Simulation summary

With RPBE, we obtain for an isolated Zn adatom at the B-type step (triangular microfacet) on Ru(0001) an energy at the lower step edge relative to the terrace of -0.393 eV. With RPBE//rev-vdW-DF2, we obtain for the reaction Si2Cl6* → 2 SiCl3* on Si-terminated NiSi2(111) precovered with 15.6 Si per nm² (cell cross-section 1.15 nm^2) (remark: a lower path, on which other bonds change too, may exist; only an estimate, as no saddle converged; further bonds break past the saddle; the reactant is unbound in this method, so this means little) a forward barrier Ea,fwd, referenced to the adsorbed reactant of 2.95 eV. With r2SCAN meta-GGA, we obtain for an In atom (bonded to 5 O; 2.56 Å from the defect) at an O vacancy holding one H (charge -1; as H on metal; the missing O was bonded to 1 In and 3 Zn; nearest metals Zn at 1.9 Å, Zn at 2.1 Å, In at 2.3 Å, Zn at 2.4 Å and Zn at 2.8 Å) in a-InZnO (In:Zn = 1:2) (remark: such values missed their lab check, which had only other elements; a learned potential made the glass; it may ionize in a larger cell; metals trap two of the electrons, and in HSE06 such forms are almost never as stable as charge +1) an indium-115 quadrupolar coupling C_Q of 78 MHz and an EFG tensor asymmetry of 0.23. Calculations on the Ni(PF3)3* → Ni(PF3)2* + PF3* step on the Ni/Si-terminated NiSi(010) slab (bulk axes ordered b < a < c) with harmonic transition-state theory on r2SCAN+rVV10//rev-vdW-DF2 (remark: the same calculation in rev-vdW-DF2 missed its lab check on barriers) yield a log10 of the reverse rate constant in s⁻¹ at 300 °C, per site at unit coverages of 5.7. Calculations on layered hexagonal phase of AlN containing zinc at 8.33% and zirconium at 8.33% of the cation sites, constrained to stay flat (in-plane lattice fixed to that of wurtzite (0001) at +1% biaxial strain, one Al40Zn4Zr4N48 special quasirandom structure) with r2SCAN+rVV10 (remark: not checked against measurements) yield an a-axis lattice constant of 3.196 Å and a unit-cell edge c of 4.486 Å. With r2SCAN meta-GGA, we obtain for an O atom (bonded to 3 Ga; 3.93 Å from the defect) at interstitial H (charge -1; as a hydroxyl; nearest metals Ga at 2.1 Å, Ga at 2.3 Å, In at 2.4 Å, Zn at 2.7 Å and Zn at 3.2 Å) in amorphous In-Ga-Zn-O (In:Ga:Zn = 2:3:1) (remark: not checked against measurements; a learned potential made the glass; the structure isn't a minimum in HSE06; metals trap two of the electrons, and in HSE06 such forms are almost never as stable as charge +1; without the cell's charged background, about 0.2 eV higher per unit of positive charge; with the core hole its sign may differ) an O 1s binding energy shift in the initial-state approximation, relative to the O mean in the pristine film of 0.61 eV and a defect-induced initial-state shift in the O 1s binding energy of the same atom of 0.16 eV. With HSE06-D3(BJ) on r2SCAN+rVV10 geometries, we obtain for bilayer MoSSe with the S–S interface (Se–Mo–S/S–Mo–Se) and AbA BcB stacking (compressed along the stacking direction at 1 GPa, stacking written bottom first, anions in caps) (remark: not checked against measurements) a ΔV (top vacuum − bottom vacuum) of -76.3 mV. Calculations on a Ga atom (neighbours O at 1.81, 1.83 and 1.88 Å; H at 1.60 Å; nearest metal Zn at 2.89 Å; 1.53 Å from the defect) at an O vacancy holding two H (charge +2; as one H on metal and a hydroxyl; the missing O was bonded to 2 Ga and 1 Zn; nearest metals Ga at 1.5 Å, Zn at 2.4 Å, Ga at 2.5 Å, Zn at 3.1 Å and Zn at 3.3 Å) in amorphous Ga-Zn oxide (Ga:Zn = 1:1) with HSE06 ΔSCF on r2SCAN geometries (remark: not checked against measurements; a learned potential made the glass; without the cell's charged background, about 0.2 eV higher per unit of positive charge) yield a Ga 2p core-level shift (CLS) from the mean Ga binding energy in the pristine film of 0.31 eV. Calculations on Mo migration by the interstitial mechanism in C (Fd-3m) (path: the lowest for long-range travel, charge 0) with r2SCAN meta-GGA yield a migration barrier Em of 4.05 eV. With PBEsol on HSE06 geometries, we obtain for an O vacancy with added NH (charge 0; 1.6 Å into the amorphous InGaZnO4 from the interface; nearest its centre are H at 0.5 Å, N at 0.5 Å and In at 2.3 Å) in a stack of all-amorphous SiO2-on-InGaZnO4 stack (remark: atoms' shifts narrowly missed their lab check; one small model of the interface) an initial-state O 1s core-level shift (CLS) in binding energy due to the defect for a single atom at 3.0 Å from its centre (higher in value of 2 inequivalent sites there) of 0.04 eV, an initial-state O 1s BE with the defect minus that without it, for one atom 3.2 Å from the defect center of -0.03 eV, an initial-state O 1s BE with the defect minus that without it, for one atom 3.3 Å from the defect center of 0.02 eV, an initial-state Zn 2p BE with the defect minus that without it, for one atom 3.3 Å from the defect center of 0.04 eV, an initial-state contribution to the defect-induced O 1s binding-energy shift ΔEB, averaged over 2 atoms at a distance of 3.4 Å from the defect center of -0.06 eV and an initial-state contribution to the defect-induced O 1s binding-energy shift ΔEB, averaged over 2 atoms at a distance of 3.6 Å from the defect center of -0.11 eV. Calculations on Ge on La's site next to N on O's site in hexagonal La2O3 (P-3m1) (charge 0, on the O site with 4 La at 2.37 to 2.45 Å, atom: O with 1 Ge at 1.81 Å and 3 La at 2.57 to 2.71 Å, 1.8 Å from the defect) with PBEsol ΔSCF on r2SCAN geometries (remark: such values missed their lab check) yield an O 1s core-level shift relative to the same site in the perfect crystal of 0.74 eV and an O 1s core-level binding energy shift relative to the average over O sites in the perfect crystal of 0.87 eV. Calculations on a Si dangling bond (backed by two Ge and one Si) near the interface of HfO2/SiO2 on Si0.75Ge0.25(001) strained to Si (0.6 Å into the Si0.75Ge0.25 from interface 4, the lower (001) face of Si0.75Ge0.25 against SiO2, total charge 0, reaction: Si• + H2 → Si-H + H) with RPBE (remark: one path at one site in one model; an end point may not be fully relaxed; the same calculation in HSE06 missed its lab check) yield a reaction energy at infinite separation of reactants and products of 1.49 eV. With HSE06 hybrid DFT, we obtain for the tin–indium complex (Sn_Si–In_Si) in Si (net spin moment: 1 μB for charge 0, 0 μB for charge -1) (remark: the pair isn't bound at some charges; such values missed their lab check) a ΔE_rel at q = 0, initial geometry q = -1 of 0.13 eV, a Huang–Rhys factor on the q = 0 potential energy surface, starting from the q = -1 structure of 6.1, an effective vibrational energy ħΩ of the charge 0 state along the 0/-1 configuration coordinate of 21 meV, a ΔE_rel at q = -1, initial geometry q = 0 of 0.16 eV, a Huang–Rhys factor on the q = -1 potential energy surface, starting from the q = 0 structure of 6.3 and an effective vibrational energy ħΩ of the charge -1 state along the 0/-1 configuration coordinate of 25 meV. Calculations on C on S's site next to F on S's site in 2H-MoS2 (P63/mmc) (2H polytype, at the measured lattice, charge 0, C3v symmetry, atom: the defect's F, with 3 Mo and 1 C as neighbours) with r2SCAN meta-GGA yield an ωE (stiffest axis, all other atoms clamped) of 375 cm^-1, a ν̃_E (intermediate-stiffness axis, all other atoms fixed) of 194 cm^-1 and a lowest principal Einstein frequency of the atom with the rest of the lattice held fixed of 191 cm^-1. Calculations on Al(CH3)3 adsorbed on Al-terminated γ-TiAl(110) precovered with 8.8 CH3 per nm² (cell cross-section 1.37 nm^2) with r2SCAN+rVV10//rev-vdW-DF2 (remark: the same calculation in rev-vdW-DF2 missed its lab check on clean surfaces; the surface itself rearranges; an adsorbed state may be short-lived; it may split as it lands; the layer has a lower arrangement that the search missed; the search may have missed a lower arrangement of the layer; may include a further rebuilding of the surface; the layer is metastable; the slab's lower magnetic state isn't used; it binds differently on the clean surface) yield a ΔΔE_ads vs. clean surface (positive = weaker binding) of 0.67 eV. Calculations on a nickel-for-aluminum substitution in alpha-Al2O3 (q = 0, S = 1/2, approximately C1 symmetry) with HSE06 hybrid DFT yield a total spin-up minus spin-down population of the Al atoms of 0.00 electrons, a total spin-up minus spin-down population of the Ni atoms of 0.87 electrons and a total spin-up minus spin-down population of the O atoms of 0.12 electrons. Calculations on interstitial oxygen near the interface between amorphous HfO2 and the underlying amorphous Al2O3 (5.1 Å inside a-Al2O3 from interface 2, coordinated by 2 O (q = +2) or 3 Al (q = -2)) with HSE06 hybrid DFT (remark: one site in one model; the defect moves or rebonds away from this site; this method missed its lab check) yield an A_iso(17O) of the atom with the highest spin population, q = -1 of -47.6 MHz. Calculations on the band of the in-plane vibration of H bonded to three Rh (the lower in wavenumber of 2 such; one mode per cell) at the reacting site before the step SiH3* → SiH2* + H* (earlier: SiH4 dissociates at its bond to H) on bare Rh(111) (1.0 nm² cell) with r2SCAN+rVV10 (remark: such values missed their lab check in r2SCAN+rVV10; two H had left the Si atom beforehand, which the equation doesn't show) yield a harmonic vibrational frequency of 656 cm^-1 and a harmonic wavenumber with deuterium substituted for hydrogen of 464 cm^-1. Calculations on outward diffusive transport of N at the mixed Al–Ir termination of IrAl(110) (surface coverage of 5.9 N atoms per nm², 3 per supercell, most weakly adsorbed atom going from its most favorable site no deeper than 2.15 Å to its most favorable surface site, the rest left on the surface) with rev-vdW-DF2 + harmonic transition-state theory (remark: not checked against measurements; the layer reconstructs the surface, and other reconstructions may be lower; a lower route may have been missed; the saddle leads to a state with another adatom moved) yield a base-10 logarithm of the rate constant in s⁻¹ at 200 °C of 5.6, a base-10 logarithm of the rate constant in s⁻¹ at 300 °C of 6.9 and a base-10 logarithm of the rate constant in s⁻¹ at 400 °C of 7.8. With DD-PBE0 on HSE06 geometries, we obtain for C on O's site next to Ti on Hf's site in monoclinic HfO2 (P21/c) (charge +1, spin 1/2, on the O site with 3 Hf at a mean 2.08 Å, about C1 symmetry, nucleus: Ti with 1 C at 1.96 Å and 6 O at 1.99 to 2.23 Å, part of the defect, 1.96 Å from the atom with the most spin) (remark: not checked against measurements; this charge is never the stable one) a ⁴⁷Ti QCC of -32.0 MHz. With HSE06 ΔSCF on r2SCAN geometries, we obtain for an O atom (of a hydroxyl; neighbours Zn at 2.04 Å (which has 4 O), In at 2.15 Å (5 O), In at 2.28 Å (4 O); H at 1.005 Å; 1.01 Å from the defect) at interstitial H (charge -1; as a hydroxyl; nearest metals In at 2.4 Å, In at 2.6 Å, Zn at 2.6 Å, Zn at 2.8 Å and Ga at 2.9 Å) in non-crystalline InGaZnO4 formed by cooling at 270 kelvin per picosecond (remark: a learned potential made the glass; it may ionize in a larger cell; metals trap two of the electrons, and in HSE06 such forms are almost never as stable as charge +1; includes a lasting rearrangement of the glass; without the cell's charged background, about 0.2 eV higher per unit of positive charge) an O 1s core-level shift (CLS) from the mean O binding energy in the pristine film of 0.86 eV. Calculations on a beryllium-for-gallium substitution in Ga1 N1 (charge -1, C3v symmetry, local vibrational mode: the 2nd highest of 2, in a phonon gap) with PBEsol at r2SCAN's lattice (remark: its lab check passed, but had no case like this) yield a harmonic frequency of 455 cm^-1. Calculations on the reaction Zr* + 4 F* + 3 NH3(g) → ZrF(NH2)3(g) + 3 HF(g) at the added Zr atom (originally bonded to 6 F) on β-ZrF4(100) plus one ZrF4 formula unit (1.54 nm^2 surface supercell) with r2SCAN+rVV10 (remark: this method missed its lab check on which materials etch) yield an overall reaction energy per atom removed of 5.91 eV. With HSE06 on r2SCAN+rVV10 geometries, we obtain for a free-standing (101) film of 8 cation layers cut from polar orthorhombic (Pca21) Hf0.5Zr0.5O2 (polar axis c, Hf and Zr in alternate planes, at -3% biaxial strain, bare) (remark: not checked against measurements; it may have no barrier to the lower form; only metastable) a vacuum-level shift on going from the negatively to the positively polarised face of -2.67 eV. With HSE06 hybrid DFT, we obtain for missing oxygen atom in amorphous In-Sn oxide with an In-to-Sn atomic ratio of 9:1 (6-site average, local environment of the O site: 4 In) (remark: a learned potential made the glass; probably too shallow; leaves out levels buried in the valence band; some of its traps are shallow in r2SCAN, and may ionise in a larger cell) an occupied defect-state KS energy minus CBM energy, charge 0 of -0.46 eV. Calculations on an O atom (bonded to 3 Ga; 3.86 Å from the defect) at an O vacancy (charge 0; the missing O was bonded to 3 Ga; nearest metals Ga at 1.4 Å, Ga at 1.6 Å, Ga at 2.0 Å, Ga at 2.8 Å and Zn at 3.1 Å) in a-GaZnO (Ga:Zn = 5:1) with r2SCAN meta-GGA (remark: not checked against measurements; a learned potential made the glass; with the core hole its sign may differ) yield an O 1s binding energy shift in the initial-state approximation, relative to the O mean in the pristine film of 0.97 eV and a defect-induced initial-state shift in the O 1s binding energy of the same atom of 0.22 eV. Calculations on one Pt atom on free-standing monolayer 1H-MoS2 with one S vacancy in the upper face, at 4% biaxial tension with rev-vdW-DF2 on r2SCAN+rVV10 geometries (remark: not checked against measurements) yield an energy barrier for penetration through the sheet from above, measured from the landing site of 3.77 eV and an Ea for penetration of the sheet from below, from the landing site of 1.03 eV. With r2SCAN+rVV10, we obtain for the reaction Si-CH3 + H2S → Si-SH + CH4 of one molecule with one Si-CH3 bond in amorphous carbon-doped silicon oxide (SiCOH) with a methyl/Si molar ratio of unity (represented by Si22C22O33H66) (one bond chosen as typical, d = 1.84 Å, attacked Si: O 1.63/1.63/1.63 Å, C 1.84 Å, leaving C: 3 H + 1 Si, at 111/111/111° to the bond) (remark: barely checked against measurements; the glass is a bond-switching model; probably about 0.2 eV too low, to judge by coupled cluster on molecules) a TS energy (relative to the isolated molecule and bare glass) of 2.37 eV and a barrier height from the molecule's lowest-energy configuration adjacent to the bond of 2.43 eV. With optB88-vdW//rev-vdW-DF2, we obtain for Si2H6(ads) → SiH3SiH2(ads) + H(ads) on NbSi2(10-12) (Si termination, Br precoverage 6.5 nm⁻²) (cell cross-section 1.53 nm^2) (remark: the same calculation in rev-vdW-DF2 missed its lab check on clean surfaces' barriers; the surface itself rearranges; the layer rearranges into a higher form than its reference, and a lower one may exist; an adsorbed state may be short-lived; the saddle has no imaginary mode on a rigid slab; DFT didn't follow the whole path) an Ea,rev (from separately adsorbed products) of 0.96 eV. Calculations on the gas-phase dissociation CoCp(C2Me2) → Co(C2Me2) + Cp (C2Me2: 2-butyne) with PBE0-D3(BJ)//ωB97X-D3(BJ) (remark: not checked against measurements; a ground state's spin is unsure) yield a dissociation energy at 0 K of 4.03 eV. With DD-RSH-CAM, we obtain for a platinum-for-boron substitution in cubic BN a shortest Pt–N bond length, q = 0 of 1.90 Å, a platinum displacement from the lattice site in the 0 charge state of 0.00 Å, a shortest Pt–N bond length, q = -1 of 1.91 Å, a platinum displacement from the lattice site in the -1 charge state of 0.11 Å, a shortest Pt–N bond length, q = -2 of 1.93 Å and a platinum displacement from the lattice site in the -2 charge state of 0.03 Å. Calculations on the first transition state in the aqueous cleavage of the Ti-N bond of Ti(OH)3-NHTi(OH)3 (a cluster model of the oxidised surface of a nitride of Ti) by NH3 (3 further explicit waters, etchant at 1 mol/L, a path on which the metal first binds the new group; at this point: Ti-N forms) with ωB97M-V/SMD//B3LYP-D4 yield a forming-bond Ti–N Wiberg index of 0.11.